Calculated properties

bare Ru(0001), surface Ru atom (bonded to H and 9 Ru, and to Si of the adsorbate; 0.1 Å above the adsorbate-free surface's top heavy atom; one of 2 alike) beside reacted SiH2(NMe2)2 (split into C4H13N2Si (on Ru) and H (on Ru)), coverage 0.99 per nm²; r2SCAN on r2SCAN+rVV10 geometries (remark: other products may be lower); ground-state Bader charge of Ru -0.27 e; q$_{Bader}$(Ru) with the core hole (hole charge included) -0.53 e; CLS_max − CLS_min for Ru 3d5/2 over like atoms (initial state) 0.10 eV